r²SCAN with spin–orbit coupling run on Li₃Cs₂I₅ (C2/m, no. 12), electrons as charge carriers finished: thermoelectric power at 600 K and a carrier density of 1e+18 cm⁻³ = -557 uV/K, thermoelectric power at 600 K and a carrier density of 1e+19 cm⁻³ = -360 uV/K, thermoelectric power at 600 K and a carrier density of 1e+20 cm⁻³ = -173 uV/K, thermoelectric power at 600 K and a carrier density of 1e+21 cm⁻³ = -42 uV/K
r²SCAN with spin–orbit coupling run on SrV2O2F8 (C2/m), holes (remark: The holes are so heavy that they may hop rather than move in bands, which the calculation assumes) finished: thermoelectric power at 600 K and a carrier density of 1e+18 cm⁻³ = 864 uV/K, thermoelectric power at 600 K and a carrier density of 1e+19 cm⁻³ = 666 uV/K, thermoelectric power at 600 K and a carrier density of 1e+20 cm⁻³ = 467 uV/K, thermoelectric power at 600 K and a carrier density of 1e+21 cm⁻³ = 268 uV/K
HSE06 with spin–orbit coupling run on antifluorite rubidium sulfide (Fm3̄m, no. 225), hole carriers finished: thermoelectric power at 600 K and a carrier density of 1e+18 cm⁻³ = 867 uV/K, thermoelectric power at 600 K and a carrier density of 1e+19 cm⁻³ = 669 uV/K, thermoelectric power at 600 K and a carrier density of 1e+20 cm⁻³ = 470 uV/K, thermoelectric power at 600 K and a carrier density of 1e+21 cm⁻³ = 272 uV/K
HSE06 with spin–orbit coupling run on wolframite-type InVO4 (P2/c), holes finished: thermoelectric power at 600 K and a carrier density of 1e+18 cm⁻³ = 728 uV/K, thermoelectric power at 600 K and a carrier density of 1e+19 cm⁻³ = 530 uV/K, thermoelectric power at 600 K and a carrier density of 1e+20 cm⁻³ = 335 uV/K, thermoelectric power at 600 K and a carrier density of 1e+21 cm⁻³ = 156 uV/K
HSE06 with spin–orbit coupling run on platinum(II) sulfate (PtSO₄) (P4₂/m, no. 84), hole carriers finished: thermoelectric power at 600 K and a carrier density of 1e+18 cm⁻³ = 798 uV/K, thermoelectric power at 600 K and a carrier density of 1e+19 cm⁻³ = 600 uV/K, thermoelectric power at 600 K and a carrier density of 1e+20 cm⁻³ = 402 uV/K, thermoelectric power at 600 K and a carrier density of 1e+21 cm⁻³ = 211 uV/K
r²SCAN with spin–orbit coupling run on CsHoS2 (R-3m), holes finished: thermoelectric power at 600 K and a carrier density of 1e+18 cm⁻³ = 661 uV/K, thermoelectric power at 600 K and a carrier density of 1e+19 cm⁻³ = 463 uV/K, thermoelectric power at 600 K and a carrier density of 1e+20 cm⁻³ = 275 uV/K, thermoelectric power at 600 K and a carrier density of 1e+21 cm⁻³ = 135 uV/K
r²SCAN with spin–orbit coupling run on ZnCd₂MgO₄ (Imma, no. 74), hole carriers (remark: The undoped crystal's own electrons and holes change the coefficient by 10 μV/K or more up to 10¹⁸ per cm³ at 900 K, and the second set's often at heavier doping and lower temperature too. Those values hang on the gap, and on giving electrons and holes the same relaxation time. r2SCAN usually makes a gap too narrow. HSE06 gives these bands a gap of 1.92 eV) finished: thermoelectric power at 600 K and a carrier density of 1e+18 cm⁻³ = 790 uV/K, thermoelectric power at 600 K and a carrier density of 1e+19 cm⁻³ = 592 uV/K, thermoelectric power at 600 K and a carrier density of 1e+20 cm⁻³ = 395 uV/K, thermoelectric power at 600 K and a carrier density of 1e+21 cm⁻³ = 204 uV/K
r²SCAN with spin–orbit coupling run on AlPSe4 (P-42c), holes finished: thermoelectric power at 600 K and a carrier density of 1e+18 cm⁻³ = 607 uV/K, thermoelectric power at 600 K and a carrier density of 1e+19 cm⁻³ = 410 uV/K, thermoelectric power at 600 K and a carrier density of 1e+20 cm⁻³ = 226 uV/K, thermoelectric power at 600 K and a carrier density of 1e+21 cm⁻³ = 93 uV/K
r²SCAN with spin–orbit coupling run on AlCaSiH (P3m1, no. 156), hole carriers (remark: The undoped crystal's own electrons and holes change the coefficient by 10 μV/K or more up to 10¹⁸ per cm³ at 600 K and up to 10¹⁹ at 900 K, and the second set's often at heavier doping and lower temperature too. Those values, of which some even have their sign reversed, hang on the gap, and on giving electrons and holes the same relaxation time. r2SCAN usually makes a gap too narrow. HSE06 gives these bands a gap of 0.89 eV) finished: thermoelectric power at 600 K and a carrier density of 1e+18 cm⁻³ = 463 uV/K, thermoelectric power at 600 K and a carrier density of 1e+19 cm⁻³ = 294 uV/K, thermoelectric power at 600 K and a carrier density of 1e+20 cm⁻³ = 134 uV/K, thermoelectric power at 600 K and a carrier density of 1e+21 cm⁻³ = 70 uV/K
HSE06 with spin–orbit coupling run on gallium(II) sulfide (GaS) (R3̄m, no. 166), electrons as charge carriers finished: thermoelectric power at 600 K and a carrier density of 1e+18 cm⁻³ = -627 uV/K, thermoelectric power at 600 K and a carrier density of 1e+19 cm⁻³ = -429 uV/K, thermoelectric power at 600 K and a carrier density of 1e+20 cm⁻³ = -237 uV/K, thermoelectric power at 600 K and a carrier density of 1e+21 cm⁻³ = -90 uV/K
r²SCAN with spin–orbit coupling run on magnesium dititanate (MgTi₂O₅) (C2/c, no. 15), hole carriers finished: thermoelectric power at 600 K and a carrier density of 1e+18 cm⁻³ = 796 uV/K, thermoelectric power at 600 K and a carrier density of 1e+19 cm⁻³ = 598 uV/K, thermoelectric power at 600 K and a carrier density of 1e+20 cm⁻³ = 400 uV/K, thermoelectric power at 600 K and a carrier density of 1e+21 cm⁻³ = 211 uV/K
r²SCAN with spin–orbit coupling run on trigonal thulium trihydride, hole carriers (remark: The undoped crystal's own electrons and holes change the coefficient by 10 μV/K or more up to 10¹⁹ per cm³ at 300 K, up to 10²⁰ at 600 K and up to 10²⁰ at 900 K, and the second set's often at heavier doping and lower temperature too. Those values hang on the gap, and on giving electrons and holes the same relaxation time. r2SCAN can close a real gap. In the DFT code and without spin-orbit coupling, HSE06 gives these bands a gap of 0.12 eV) finished: thermoelectric power at 600 K and a carrier density of 1e+18 cm⁻³ = 9 uV/K, thermoelectric power at 600 K and a carrier density of 1e+19 cm⁻³ = 20 uV/K, thermoelectric power at 600 K and a carrier density of 1e+20 cm⁻³ = 72 uV/K